PBE0 gives monoclinic Al2InGaTeSe3 [Pm] a calculated E_g of 2.1 eV.

HSE12 predicts that a (001)-oriented cubic Y3Fe4Ga4 surface [I-43m] (3.6 Å film) has a calculated E_g of 0.0 eV.

HSE06 gives the (11-20) surface of CuBiS2 [R-3m] (8.3 Å film) a calculated E_g of 2.4 eV. Measurements on bulk CuBiS2 (Pnma) find a band gap of 1.65 eV (approximate value).

HSE06 gives a (100)-oriented tetragonal K2CdGeSe4 surface [I-42m] (11.9 Å film) a calculated E_g of 2.9 eV.

HISS gives a (010)-oriented orthorhombic YRhGa surface [Pnma] (6.4 Å film) a calculated E_g of 0.0 eV.

HSE06 predicts that cubic TiNiZnIn [F-43m] has a calculated E_g of 0.0 eV.

HSE06 gives a (010)-oriented orthorhombic Ba2Se3 surface [Cmc21] (17.6 Å film) a calculated E_g of 2.3 eV.

WC gives cubic vanadium (V) [Pm-3n] a calculated E_g of 0.0 eV. As measured, V (Im-3m) has a band gap of 0 eV (a metal, no gap).

HSE03 predicts that a (110)-oriented tetragonal Cr4Al surface [I4/m] (18.1 Å film) has a calculated E_g of 0.0 eV.

HSE12 gives triclinic Mg4CdHgSe6 [P1] a calculated E_g of 2.8 eV.

HSE06 predicts that orthorhombic tin (Sn) [Cmcm] (remark: doubtful) has a calculated E_g of 0.4 eV. In experiments on Sn (α (gray tin), Fd-3m), the band gap is 0.0 eV (zero-gap).

AM05 predicts that Ca9TeSe2C9 [P-62m] has a calculated E_g of 1.0 eV.